Calculated properties

orthorhombic Rh$_{3}$W (Pmmn)
functional: r²SCAN
mean Bader effective charge Q$_{B}$ of W: 1.10 e
mean Bader effective charge Q$_{B}$ of Rh: -0.37 e